Computed values

O-site N dopant in amorphous InGaZnO (In/Ga/Zn = 2/1/2), O site, first shell in the undefected cell: 2 Zn at 1.93, 1.93 Å + 2 In at 2.16, 2.22 Å by HSE06 (remark: a learned potential made the glass; not checked against measurements, and a related check on crystals missed; a single hole may be bound too weakly; one site in one model) -> transition level ε(+/0) measured down from the CBM 0.88 eV, transition level ε(0/-) measured down from the CBM 1.02 eV, transition level ε(+/0) measured from the VBM 1.44 eV, transition level ε(0/-) measured from the VBM 1.30 eV
O-O dimer formed by self-trapped holes (peroxide, defect charge +2) in a-InGaZnO4 prepared at a cooling rate of 3 K/ps, on atoms within a few Å of an O site at the top of the valence band, originally bonded to Ga at 1.84 Å, Ga at 1.90 Å, Zn at 1.97 Å, In at 2.22 Å by HSE06 (remark: a learned potential made the glass; not checked against measurements, and a related check on crystals missed; one site in one model) -> transition level ε(2+/0) measured down from the CBM 1.74 eV, transition level ε(2+/0) measured from the VBM 0.92 eV
molecule of O2 occupying an interstice in an amorphous oxide of In and Ga in the atomic ratio 1:5, at the edge of a void, where it stays an S = 1 O2 molecule at net charge 0, neither O attached to a metal atom by HSE06 (relaxed in HSE06) (remark: a learned potential made the glass; not checked against measurements, and a related check on crystals missed; one site in one model; includes a lasting rearrangement of the glass) -> transition level ε(0/2-) measured down from the CBM 0.79 eV, transition level ε(0/-) measured down from the CBM 0.98 eV, transition level ε(-/2-) measured down from the CBM 0.60 eV
molecule of O2 occupying an interstice in an amorphous oxide of In and Zn in the atomic ratio 2:1, site by a void, relaxed structure for q = 0: triplet O2, r(O–In) = 2.56 Å at one end, no O–metal bond at the other by r²SCAN (remark: a learned potential made the glass; not checked against measurements, and a related check on crystals missed; one site in one model; in a larger cell the conduction band may take its electrons) -> transition level ε(0/-) measured down from the CBM -0.09 eV, transition level ε(-/2-) measured down from the CBM 0.31 eV